Calculated properties

V2MoSe2Te4 (P3m1); r2SCAN+rVV10; theoretical density: 6.421 g/cc; mean NN distance: 2.647 Å; lattice parameter a: 3.493 Å; lattice parameter c: 21.20 Å; ⟨d⟩ from the V site to its 6 NNs: 2.682 Å